Calculated properties

[r2SCAN] monoclinic MgHg₂Se₃ (space group Cm): maximum zone-centre vibrational frequency of the computational cell = 282.6 cm⁻¹